- amorphous SiO2 with 4.1 OH/nm², reaction OH* + FC6H4NH2 → C6H5FN* + H2O, slab cell with a surface area of 1.45 nm²: optB88-vdW//r²SCAN+rVV10 (remark: not checked against measurements; one patch of a glass that a learned potential made; the slab has a lower form) ΔE_r for forming the adsorbed products from the non-interacting reactants -0.57 eV, ΔE_rxn (separated reactants → separated products) -0.06 eV, gaseous product desorption energy 0.51 eV
- wurtzite GaN with Mg on 4.17% of the cation sites and O on 4.17% of the anion sites, stress-free, one quasi-random Ga46Mg2N46O2 cell: r²SCAN (remark: not checked against measurements) c-axis longitudinal speed of sound under open-circuit conditions 8.05 km s⁻¹
- InGaZnO4 (amorphous), O atom (bonded to 1 In, 2 Ga and 1 Zn; 3.93 Å from the defect) at an O vacancy (charge +2; the missing O was bonded to 1 In, 1 Ga and 2 Zn; nearest metals Zn at 1.9 Å, Ga at 2.1 Å, Zn at 2.5 Å, In at 3.0 Å and Ga at 3.1 Å): HSE06 on r²SCAN geometries (remark: such values missed their lab check; a learned potential made the glass) oxygen-17 quadrupolar coupling C_Q -3.00 MHz
- clean C54 TiSi2(001) surface, Al atom (in C2H6AlCl; bonded to 2 C and Cl, and to 2 Si and 2 Ti of the surface) of reacted AlMe2Cl (inserted into a surface bond), areal coverage of 0.64 per square nanometer: r²SCAN+rVV10 (remark: the thin slab distorts; the surface is metastable, as it has a lower form; other products may be lower) d_max(Al–Ti_surf) 2.91 angstrom, Δz above the uppermost heavy atom of the adsorbate-free surface 1.4 angstrom
- dissociation of adsorbed Mo(PF)F2 into adsorbed Mo(PF)F and F on Mo(110): optB88-vdW//rev-vdW-DF2 (remark: the same calculation in rev-vdW-DF2 missed its lab check) forward barrier E_a,fwd, referenced to the adsorbed reactant 0.17 eV
- amorphous Al2O3 with 7.2 OH/nm², reaction [C5H7O2]* + Mo(NMe2)4 → NMe2* + [C5H7O2]Mo(NMe2)3* (Mo(NMe2)4 = tetrakis(dimethylamido)molybdenum) at a full inhibitor layer of acetylacetone (enol) (bound by Hacac + OH* → C5H7O2* + H2O; 3.6 per nm²), less one molecule per cell,, lateral cell area 1.11 nm², under 10 Pa of gas: transition-state theory on r²SCAN+rVV10 (remark: not checked against measurements; a higher saddle may lie on the way; an unconfirmed saddle; one patch of a glass that a learned potential made; the slab has a lower form; with estimated vibrations) base-10 logarithm of the Arrhenius A factor for reaction from the adsorbed precursor state in s⁻¹ at 250 °C 9.4, log10 of the rate constant from the adsorbed state in s⁻¹ at 250 °C -16.1
- ZnF2(110), reaction Zn* + 2 F* + 2 CH3OH(g) → Zn vacancy + Zn(OCH3)2(g) + 2 HF(g) at a top Zn atom (originally bonded to 5 F), 1.65 nm² cell: r²SCAN+rVV10 (remark: this method missed its lab check on which materials etch) overall reaction energy per atom removed 4.80 eV
- clean Ru(0001) surface, reaction TiCl4 → TiCl4* (between the inhibitors) at a full inhibitor layer of bis(dimethylamino)dimethylsilane (bound by SiMe2(NMe2)2 → SiC6H17N2* + ½ H2; 1.9 per nm²), lateral cell area 1.57 nm², under 10 Pa of gas: transition-state theory on optB88-vdW//r²SCAN+rVV10 (remark: not checked against measurements; from a constrained structure, not a true saddle; the inhibitors move aside, over an unknown barrier; the top may be a constrained point on the way into the layer; with estimated vibrations) base-10 logarithm of the reactive sticking coefficient, 250 °C 0.0
- first intermediate for Si-O bond breaking with aqueous HF2⁻ as the etching species (SiO2 represented by the Si(OSiH3)2(OH)-OH cluster), 3 further explicit waters, etchant at 1 mol/L, associative path; at this point: adduct: B3LYP-D4/C-PCM Si–O distance to the leaving group 1.693 angstrom, length of the new Si-F bond 1.720 angstrom, bond angle between the newly attached and departing groups 88 °
- pristine TiN(100), reaction [C4H9O3P]H* + RuCp2 → [C4H9O3P]Ru(C5H5)* + CpH (RuCp2 = bis(cyclopentadienyl)ruthenium) at a full inhibitor layer of butylphosphonic acid (bound by BuPO3H2 → PC4H10O3* + ½ H2; 5.6 per nm²), slab cell with a surface area of 1.78 nm²: rev-vdW-DF2//r²SCAN+rVV10 (remark: not checked against measurements; from a constrained structure, not a true saddle) apparent barrier (transition state vs. separated reactants) 8.86 eV
- wurtzite ZnO with Ca on 8.33% of the cation sites, (0001) film at -3% biaxial strain, one quasi-random Zn44Ca4O48 cell: r²SCAN (remark: the same calculation in r2SCAN+rVV10 missed its lab check) high-frequency dielectric constant perpendicular to the c axis 4.13, high-frequency dielectric constant parallel to the c axis 4.32
- reaction Al(iPr-amd)(C2H5)* → Al(iPr-amd)* + C2H5* on Al-terminated θ-CuAl2(001), iPr-amd: N,N'-diisopropylacetamidinate: harmonic transition-state theory on rev-vdW-DF2 (remark: this method missed its lab check on barriers; the saddle has no imaginary mode on a rigid slab) log10 k_fwd (s⁻¹) at 200 °C 4.1, log10 k_fwd (s⁻¹) at 300 °C 5.5, log10 k_fwd (s⁻¹) at 400 °C 6.5, common logarithm of the rate constant of the back reaction in s⁻¹ per site, at 300 °C and unit coverages 7.2
- I⁺ fragment ion production via e⁻ + MoO2I2 → MoO2I + I⁺ + 2e⁻ in the gas phase: PBE0-D3(BJ)//ωB97X-D3(BJ) (remark: not checked against measurements; includes a large, rough spin-orbit shift) thermochemical reaction threshold ΔE(0 K) 13.29 eV
- Ta2N [P-3m1, trigonal], randomly distributed substitutional H on N sites, N-site fraction 36%, overall site fraction 12.1/100: GGA-PBEsol (remark: a cell changed shape, which a film might not allow) Fermi-level DOS per atom 0.40 states/(eV atom)
- amorphous In-Zn oxide (In:Zn = 1:3), Zn atom (bonded to 4 O; 3.04 Å from the defect) at an O vacancy (charge 0; the missing O was bonded to 1 In and 3 Zn; nearest metals Zn at 1.7 Å, In at 1.9 Å, Zn at 1.9 Å, Zn at 2.2 Å and Zn at 3.0 Å): LAK on r²SCAN geometries (remark: such values missed their lab check; a learned potential made the glass; it may ionize in a larger cell; the sign means little, as η is near 1) ⁶⁷Zn C_Q -18.0 MHz
- CH3CHCHC/NbSi2(10-12) (Si-terminated): RPBE//rev-vdW-DF2 (remark: the same calculation in rev-vdW-DF2 missed its lab check) formation energy w.r.t. CH4(g) + H2(g) 4.38 eV
- Sc-doped, O-deficient tetragonal ZrO2 (P42/nmc) with Sc on 6.25% of cation sites and compensating vacancies on 1.56% of O sites, epitaxial constraint: polar phase (111), biaxial strain -2%, orientation of lowest energy for this phase, 1 SQS, Zr30Sc2O63: r²SCAN+rVV10 effective coordination number of scandium 6.3, d_mean(Sc), bond length 2.144 angstrom, effective coordination number of zirconium 6.7, d_mean(Zr), bond length 2.150 angstrom, effective coordination number of oxygen 3.4, d_mean(O), bond length 2.149 angstrom
- Cl_O defect in a-Ga-Zn-O (Ga/Zn = 5/1), Ga–O bond distances of 1.84, 1.92 and 1.96 Å at this oxygen site before the defect is introduced: HISS (remark: a learned potential made the glass; not checked against measurements; one site in one model) (1+/1−) transition level below the conduction band -0.12 eV
- CH3N(CH2)CH2CH2N(CH3)CH3 loss from surface-bound Co(CH3N(CH2)CH2CH2N(CH3)CH3), with both fragments remaining adsorbed, on Co/Si-terminated CoSi(100): harmonic transition-state theory on r²SCAN+rVV10//rev-vdW-DF2 (remark: the same calculation in rev-vdW-DF2 missed its lab check on barriers; the energy of spin polarization is rev-vdW-DF2's; may be too high, as its change with spin is borrowed; DFT didn't follow the whole path; the slab's lower magnetic state isn't used) log10 k_fwd (s⁻¹) at 200 °C -12.4, log10 k_fwd (s⁻¹) at 300 °C -8.0, log10 k_fwd (s⁻¹) at 400 °C -4.9, common logarithm of the rate constant of the back reaction in s⁻¹ per site, at 300 °C and unit coverages 1.0
- polar o-phase (Pca21) HfO2 (111) film with 5 layers of metal ions and vacuum on both sides, [001] polar axis, 1×2 in-plane cell, 3 F⁻ per 90 Å² cell added to the positive side, each paired with one F replacing O on the negative side: r²SCAN+rVV10 (remark: not checked against measurements) mean bond length in cation plane 1 from the P+ surface 2.113 angstrom, mean bond length in cation plane 2 from the P+ surface 2.151 angstrom, mean bond length in cation plane 3 from the P+ surface 2.132 angstrom, mean bond length in cation plane 4 from the P+ surface 2.129 angstrom, mean bond length in cation plane 5 from the P+ surface 2.103 angstrom
- (110) surface of RuAl with 6.0 terrace Cl per nm², etch step *AlCl2 + *Cl → AlCl3(g) (the Al is an adatom, and takes Cl from the terrace), A = 1.00 nm² per surface cell: r²SCAN+rVV10 (remark: its electronic state is in doubt; r2SCAN+rVV10's magnetism here may be an artefact) interatomic Al-Cl distance in the activated complex (bond made by the reaction) 2.30 angstrom, r‡(Ru-Cl), shorter of two cleaved bonds 3.18 angstrom, r‡(Ru-Cl), longer of two cleaved bonds 3.37 angstrom, lower bound on the imaginary-mode wavenumber of the transition state 21 1/cm
- Li2AuTl [F-43m, cubic], crystal structure from r2SCAN: r²SCAN (remark: the lattice has imaginary phonons at 295 K in one or more functionals) average Fermi velocity 11.0 ×10⁵ m/s
- TaSi2 [P6222, hexagonal], migration of the Ti interstitial: PBEsol on r²SCAN geometries (remark: not checked against measurements) E_m along [001] 0.53 eV, barrier to long-range 3D migration 0.61 eV, highest saddle-point energy along the Ti diffusion path relative to bulk Ti 5.11 eV
- phosphosilicate glass with one P to eight Si (modelled as Si32P4O74), one HCl molecule, at one cell's bottleneck, in a ring of 9 Si, 1 P and 10 O atoms, centred 2.23 Å from the nearest atom of the undisturbed glass, closest contact H to O 2.14 Å: r²SCAN+rVV10 (remark: the glass is a bond-switching model; for the intact gas, which may also react with the glass) length of the diffusive jump over the energy barrier 4.3 angstrom, maximum net displacement of a glass atom in the jump over the barrier 0.5 angstrom, diffusion barrier of that individual hop from its less stable site, with coarser settings 0.25 eV, migration energy E_m for that individual jump from its deeper side, computed with coarser settings 1.35 eV